## IrPTe [P2_1/c, monoclinic], at a temperature of 600 K
DFT (r2SCAN) results
lattice contribution to the thermal conductivity along a within one grain of size 100 nm: 10 W m-1 K-1
κL ∥ b (within one 100 nm grain): 10 W m-1 K-1
κL ∥ c (within one 100 nm grain): 12 W m-1 K-1